Calculated properties

When bulk In2Te3 (F-43m) is measured, the band gap is 1.0 eV (298 K). We ran vdW-DF on the (10-11) surface of In2Te3 [R-3c] (9.2 Å film) and found that its theoretical bandgap energy is 0.5 eV. We ran PET-OMat-S (machine-learned potential) on a neutral N interstitial defect (N_i) in Sr8PtBi5 [I-4] (28 atoms per supercell, pure elements as reference) and found that its energy of formation is 0.2 eV. We ran HSE on a neutral missing Zn atom (v_Zn) in Mg3ZnO4 [Imm2] (32 atoms/cell) and found that its theoretical largest energy gap near the Fermi level is 3.324 eV, its theoretical HOMO-LUMO gap is 0.279 eV, its total spin moment m_s of the cell is 2 μ_B and its largest on-site spin moment is 0.404 μ_B. We ran SevenNet-l3i5 (machine-learned potential) on CuAgSi4P6 [Cm] and found that its ΔE_f is -0.2 eV per atom.